DFT results

[revTPSS] FeNi in Pm-3m: formation energy from the elements = 0.1 eV per atom
[DFT (PBE)] VAlO3 in R3c, spins ferromagnetic: formation energy from the elements = -2.6 eV per atom